- InI3O9 in P63: PBEsol computed bandgap energy 3.19 eV